Computed values

Compound, Space group, System, Theory, Remark, Result
rhombohedral cadmium zinc sulfide (CdZnS2), R3m, "-1.5% biaxial strain in the (10-10) plane, other dimensions held", DFT (PBEsol), -, mean distance to the nearest neighbour 2.347 Å; shortest distance from S to its first shell of neighbours 2.288 Å; longest distance from S to its first shell of neighbours 2.484 Å
rhombohedral sodium chloride (Na2Cl3), R-3c, -, DFT-LDA, -, density of states within about 0.2 eV of the Fermi level 0.773 states/eV per atom
GeSi5N8, I-4, -, RPBE, -, calculated band gap 3.83 eV
rhombohedral Ga4NPAs2, R3m, on the lattice of Al4NPAs2, r2SCAN meta-GGA, -, mean distance to the nearest neighbour 2.232 Å; mean distance from the Ga site to its first shell of neighbours 2.297 Å
cubic intermetallic IrCo3, Pm-3m, -, DFT (PBE), doubtful, mean Fermi velocity 2.858 10⁵ m/s
monoclinic indium aluminum selenide (InAlSe3), C2/m, +3% uniaxial strain along [100], DFT (PBEsol), -, "energy relative to the unstrained cell 2.420 meV/atom; uniaxial stress, positive in tension 1.108 GPa"
trigonal gallium yttrium oxide (GaYO3), P3m1, -, DFT (PBEsol), -, elastic constant C33 76.06 GPa; elastic constant C44 61.67 GPa; Poisson's ratio (Hill average) 0.307; longitudinal speed of sound in a polycrystal 5.295 km/s; transverse speed of sound in a polycrystal 2.793 km/s; elastic Debye temperature 402.2 K
Al3GaSb2As2, Cmm2, -, DFT (PBEsol), doubtful, mean electron mass 0.12 electron masses
tetragonal zinc tin oxide (ZnSnO2), P4mm, -, optB88-vdW, -, volume 17.3 Å³ per atom
tetragonal potassium lanthanum niobium oxide (KLaNb2O6), P4/mmm, -, DFT (PBE), -, elastic constant C33 378.4 GPa; elastic constant C44 64.15 GPa; Poisson's ratio (Hill average) 0.296; longitudinal speed of sound in a polycrystal 7.114 km/s; transverse speed of sound in a polycrystal 3.830 km/s; elastic Debye temperature 536.7 K
orthorhombic Sr3ZrHfTiO9, Amm2, at 20 GPa, DFT-LDA, -, mean electron mass 0.53 electron masses
GaInSb2, F-43m, -, PET-OMAD-S (machine-learned potential), -, volume 31.6 Å³ per atom